DFT results

β-Ga₂O₃, Tc substituting for Ga, charge +3, spin 1/2, on the Ga site with 4 O at a mean 1.84 Å, about Cs symmetry, nucleus: Tc with 4 O at 1.73 to 1.76 Å, part of the defect and with the most spin | HSE06 hybrid DFT (remark: not checked against measurements) | CQ(⁹⁹Tc): -18.7 MHz | electric field gradient asymmetry parameter: 0.52
wurtzite GaN in P63mc, Tc on Ga's site, charge +1, spin 1/2, about Cs symmetry, nucleus: Tc with 4 N at 1.92 to 2.01 Å, part of the defect and with the most spin | r2SCAN on HSE06 geometries (remark: not checked against measurements) | CQ(⁹⁹Tc): -42.6 MHz
cassiterite (stannic oxide), substitutional technetium impurity at the tin site (Tc_Sn), charge +2, spin 1/2, about D2h symmetry, nucleus: Tc with 6 O at 1.89 to 1.93 Å, part of the defect and with the most spin | DD-PBE0 on HSE06 geometries (remark: not checked against measurements) | CQ(⁹⁹Tc): -27.6 MHz